Computed values

[r2SCAN+SOC] Zr3Ti3SiAs2 in P-62m, (10-10) surface, 12.0 Å film (remark: doubtful: it includes the strain energy of another functional's geometry): surface formation energy = 2.0 J/m2
[DFT-PBEsol] MoTa2 (110) in I4/mmm, No. 139, t_film = 4.5 Å: surface formation energy = 2.9 J/m2
[DFT-r2SCAN] LaRhGa in P-62m, (10-10) surface, 18.4 Å film: surface formation energy = 1.1 J/m2
[DFT-PBEsol] CoSn2 (cobalt distannide) in I4/mcm, No. 140, (100)-oriented surface, t_film = 12.6 Å: surface formation energy = 1.0 J/m2
[DFT-PBEsol] NiCaPN (100) in P4/nmm, No. 129, t_film = 7.2 Å: surface formation energy = 1.4 J/m2
[DFT-PBEsol] Cu2Ni7 (10-10) in P-62m, No. 189, t_film = 5.9 Å: surface formation energy = 2.1 J/m2
[DFT-PBEsol] Mg2InBi in Pmmn, (001) surface, 10.5 Å film: surface formation energy = 0.4 J/m2
[DFT-HSE06] AlWNbTi (110) in F-43m, No. 216, t_film = 4.5 Å (remark: doubtful: it includes the strain energy of another functional's geometry): surface formation energy = 2.4 J/m2
[PET-MAD-S 1.6 (machine-learned potential)] GaPtLa2 (010) in P2_1/m, No. 11, t_film = 6.5 Å: surface formation energy = 1.0 J/m2
[PET-OMat-S (machine-learned potential)] Ga4InAs4Sb (010) in Cm, No. 8, t_film = 8.2 Å: surface formation energy = 0.5 J/m2
[DFT-PBEsol] Al5Ni2Ta (100) in I4/mmm, No. 139, t_film = 5.9 Å: surface formation energy = 1.9 J/m2
[r2SCAN+rVV10] VMo2CrN4 in P-6m2, (11-20) surface, 6.9 Å film: surface formation energy = 3.2 J/m2
[PET-OMat-S+D3(BJ) (machine-learned potential)] BaPb2F5I in P4/nmm, (100) surface, 9.0 Å film: surface formation energy = 0.6 J/m2
[DFT-r2SCAN] CdGeN2 (cadmium germanium nitride) in Pna2_1, No. 33, (010)-oriented surface, t_film = 6.9 Å: surface formation energy = 1.6 J/m2
[HSEsol] PbCs2F6 (11-20) in P-3m1, No. 164, t_film = 12.8 Å (remark: doubtful: it includes the strain energy of another functional's geometry): surface formation energy = 0.2 J/m2
[DFT-r2SCAN] CdCu2GeSSe3 (010) in Cm, No. 8, t_film = 4.0 Å: surface formation energy = 0.5 J/m2